Calculations on an O atom (bonded to 2 Ga; 3.95 Å from the defect) at interstitial H (charge -1; as a hydroxyl; nearest metals Ga at 2.4 Å, Ga at 2.5 Å, Ga at 2.5 Å, Ga at 2.7 Å and Ga at 2.8 Å) in amorphous In-Ga oxide (In:Ga = 1:5) with LAK on r2SCAN geometries (remark: such values missed their lab check; a learned potential made the glass; metals trap two of the electrons, and in HSE06 such forms are almost never as stable as charge +1) yield an electric quadrupole coupling constant C_Q of the O-17 nucleus of -5.82 MHz.

Calculations on a Zn atom (bonded to 5 O at 2.01 to 2.26 Å) in amorphous indium zinc oxide with an atomic In:Zn ratio of 1:2 (no defects, quench #7) with r2SCAN with semicore states (remark: such values missed their lab check; a learned potential made the glass) yield a ⁶⁷Zn C_Q of 16.5 MHz.

Calculations on Al(N(CH3)2)2Cl on Al-terminated Ni2Al3(10-11) with rev-vdW-DF2 (remark: this method missed its lab check) yield a binding energy to the surface (negative if bound) of -3.38 eV and a reaction energy of formation from solid aluminum and the gases CH4, NH3, HCl and H2 of -1.20 eV.

With harmonic transition-state theory on rev-vdW-DF2, we obtain for the reaction SiH2I2* → SiH2I* + I* on Si-terminated IrSi(011) (axes b < a < c) precovered with 2.5 CH2CHCH2 per nm² (1.57 nm² cell) (remark: this method missed its lab check on clean surfaces' barriers; any barrier to entering the layer is left out; the saddle is mainly another motion than the bond's breaking) a log10 of the reactive sticking probability at 300 °C, assuming no blocking by the layer of -6.7.

Calculations on gaseous SeI (name: selenium monoiodide) with binary-encounter-Bethe (BEB) theory on G0W0 levels//ωB97X-D3(BJ) (remark: not checked against measurements) yield a total electron-impact ionization cross section Q_ion(70 eV) of 9.90 Å², a total electron-impact ionization cross section Q_ion(100 eV) of 8.98 Å², a total electron-impact ionization cross section Q_ion(200 eV) of 6.44 Å², a total electron-impact ionization cross section Q_ion(500 eV) of 3.50 Å² and a total electron-impact ionization cross section Q_ion(1000 eV) of 2.05 Å².

With rev-vdW-DF2, we obtain for pyridine adsorbed on bare Ni(100) (coverage 1.04 per nm², intact) (remark: the same calculation in r2SCAN+rVV10 missed its lab check) a ΔE_ads (negative means binding) of -2.42 eV.

With binary-encounter-Bethe (BEB) theory on G0W0 levels//ωB97X-D3(BJ), we obtain for gaseous TiMe3 (name: trimethyltitanium) (remark: not checked against measurements) a total electron-impact ionization cross section Q_ion(8 eV) of 0.0222 Å², a total electron-impact ionization cross section Q_ion(10 eV) of 0.309 Å², a total electron-impact ionization cross section Q_ion(12 eV) of 1.15 Å², a total electron-impact ionization cross section Q_ion(15 eV) of 2.94 Å², a total electron-impact ionization cross section Q_ion(20 eV) of 6.41 Å² and a total electron-impact ionization cross section Q_ion(30 eV) of 11.0 Å².

With ωB97X-D3(BJ), we obtain for the gas-phase abstraction AlH(CH3)2 + CF3 → Al(CH3)2 + CHF3 an internuclear separation of the reacting Al–H bond in the first reactant of 1.59 angstrom, a Mayer bond index for the Al-H bond that reacts in the first reactant of 0.94 and an Al partial charge in the first reactant (Hirshfeld scheme) of 0.55 e.

With PBEsol ΔSCF on r2SCAN+rVV10 geometries, we obtain for an N atom (bonded to 3 Si, and to Zr of the surface) of intact adsorbed trisilylamine on clean m-ZrO2(-111) (coverage 0.75 × 10¹⁴ cm⁻²) (remark: its lab check passed, but had no case like this; at best metastable, as a reacted form is lower) an EB(N 1s) (adsorbate-free surface E_vac = 0, calibrated to one experimental line) of 402.56 eV.

Calculations on an O atom (bonded to 3 In and 1 Zn at 2.02 to 2.26 Å) in a-InGaZnO (In:Ga:Zn = 3:1:1) (no defects, quench #7) with LAK on r2SCAN geometries (remark: such values missed their lab check; a learned potential made the glass) yield an electric quadrupole coupling constant C_Q of the O-17 nucleus of 1.97 MHz.

Calculations on the reaction HfCl3* + F* + SiCl4(g) → HfCl4* + SiFCl3(g) at a top Hf atom (originally bonded to 6 F) on HfF4(-111) (1.78 nm² cell) with rev-vdW-DF2//r2SCAN+rVV10 (remark: not checked against measurements; a state may be metastable) yield a reaction energy of ligand uptake of 0.29 eV.

With optB88-vdW//rev-vdW-DF2, we obtain for the reaction Rh(C2H4)2(acac)* → Rh(C2H4)(acac)* + C2H4* on Rh(211) precovered with 4.5 Si per nm² (1.78 nm² cell, acac: acetylacetonate) (remark: the same calculation in rev-vdW-DF2 missed its lab check on clean surfaces' barriers) a forward activation barrier from the adsorbed reactant of 0.82 eV and a transition-state level on the energy profile, with the gas-phase reactant as zero of -2.08 eV.

Calculations on a Zn atom (bonded to 4 O; 2.88 Å from the defect) at interstitial H (charge -1; as a hydroxyl; nearest metals Zn at 2.4 Å, Zn at 2.4 Å, Zn at 2.7 Å, Zn at 2.8 Å and Zn at 2.9 Å) in amorphous indium zinc oxide with an atomic In:Zn ratio of 1:3 with r2SCAN (remark: such values missed their lab check; a learned potential made the glass; it may ionize in a larger cell; metals trap two of the electrons, and in HSE06 such forms are almost never as stable as charge +1; includes a lasting rearrangement of the glass; the sign means little, as η is near 1) yield a ⁶⁷Zn C_Q of -15.5 MHz and an asymmetry parameter of the nuclear quadrupole interaction of 0.95.

With RPBE//rev-vdW-DF2, we obtain for adsorbed NH2 on Si-terminated Mo5Si3(110) (remark: the same calculation in rev-vdW-DF2 missed its lab check) a formation energy (reference species: NH3(g), H2(g)) of -0.76 eV.

Calculations on the aqueous cleavage of the Hf-O bond of Hf(OH)3-OHf(OH)3 (a cluster model of HfO2) by H3PO4 (3 further explicit waters, etchant at 1 mol/L, a path on which the metal first binds the new group) with ωB97M-V/SMD//B3LYP-D4 (remark: this method missed its lab check; includes the metal's uptake of water; the metal may hold too few waters; forms with a further bridge, which can be much lower, were left out) yield an electronic energy of the pre-cleavage intermediate bearing a new non-water ligand on the metal, referenced to the free reactants of -244.4 kJ/mol, a relative electronic energy of TS2 (Hf-O scission, separated reactants as zero) of -183.5 kJ/mol and an electronic energy of the post-reaction complex with respect to the separated reactants of -194.7 kJ/mol.

With HISS, we obtain for interstitial Ag in α-Al2O3 (R-3c) (net spin 2 μB at charge +3 and 1 μB at charge +2) (remark: the same atoms are lower as another defect; such barriers missed their lab check, and real ones can be far lower) a classical barrier for hole capture at charge state +2 (configuration-coordinate diagram) of 0.01 eV and a ΔEb for h⁺ capture (Marcus), initial charge state +2 of 0.01 eV.